Calculated properties

Crystal; Symmetry; Method; Result
In4GaBi3; C2/m; r²SCAN+rVV10; resistivity times mean free path along worst axis 18.5 ×10⁻¹⁶ Ω m²
MgB12H12; Cc; r²SCAN+rVV10; "hole mass (along b) 1.8 m_e; hole mass (at 20° from the normal to the ab plane) 2.0 m_e; hole mass (at 20° from a) 5.1 m_e"